PbSi₅Ge₄C₂ (Cm, No. 8) by DFT (r2SCAN) => mean density of states in a window of roughly ±0.4 eV centred on EF 0.089 states/eV per atom, excess enthalpy over a mechanical mixture of Cm PbSi₅Ge₆ and Cm PbSi₅C₆ 246.1 meV/atom
HfZr₂TiO₈ (Cmmm, No. 65), La_Zr center, 12.5% La-doped by DFT (r2SCAN) => a 6.791 Å, unit-cell edge length b 6.860 Å, unit-cell parameter c 6.416 Å, average distance from the impurity site to the 6 nearest atoms 2.333 Å, relative change in mean atomic volume 2.587 %
Ge5Si7 (R3), Sb substituting for Ge (site 5 of 5), 1 in 10 by PET-OMat-S (machine-learned potential) => substitutional energy 0.78 eV
TiW₄ (C2/m, No. 12), (110) slab, t_film = 8.4 Å by PW91 => surface energy 3.51 J m-2
MnMoN₂ (P6₃/mmc, No. 194), (112̄0) slab, t_film = 4.2 Å by DFT (LDA) => magnetization M 0.02 μB per atom
Li₇Sn₂ (Cmmm, No. 65), V_Li× center (site 1 of 6), 36-site supercell by DFT (r2SCAN) => mean density of states in a window of roughly ±0.4 eV centred on EF 0.158 states/eV per atom
Cu, (001)-oriented film, ≈7-Å-thick layer by DFT-PBEsol => mean density of states in a window of roughly ±0.2 eV centred on EF 0.319 states/eV per atom
ZrSiC2 (R3m), Nb substituting for Zr, 1 in 7 by DFT-PBEsol => substitutional energy 0.31 eV
Y₂Ti₂GeSi (P4mm, No. 99) by DFT (LDA) => a 3.959 Å, unit-cell parameter c 7.484 Å
GaAl3N4 (Cm), (010) surface, 7.8 Å film by DFT-PBEsol => E_vac − E_CBM 3.29 eV
CdSiAs₂ (R3m, No. 160) by DFT-PBEsol => mean density of states in a window of roughly ±0.2 eV centred on EF 0.299 states/eV per atom
diamond cubic Si (Fd-3m), (001) surface, 15.0 Å film, hydrogen-capped by PET-OMat-S (machine-learned potential) => γ (relative to bulk and molecular H₂) 0.382 J m-2
HfZrO₄ (P2₁, No. 4), (001) slab, t_film = 10.6 Å by DFT-PBE => mean nearest-neighbour distance 2.047 Å, film thickness (nucleus to nucleus) 9.809 Å, minimum distance between any two atoms 1.921 Å
InGaAlAs₃ (P3m1, No. 156) by r²SCAN+D3(BJ) (remark: doubtful: it includes the strain energy of another functional's geometry) => formation energy -0.43 eV per atom
InGaSbP (Cm, No. 8) by DFT-PBE (remark: doubtful: it includes the strain energy of another functional's geometry) => excess enthalpy over a mechanical mixture of P3m1 InGaSb₂ and P3m1 InGaP₂ 6.595 meV/atom
NbSnS₄, atomically thin sheet by DFT-PBE => a 3.555 Å, unit-cell edge length b 6.519 Å, mean nearest-neighbour distance 2.508 Å, z_max − z_min of the atomic positions 2.895 Å, average distance between Sn and its 6 nearest neighbours 2.626 Å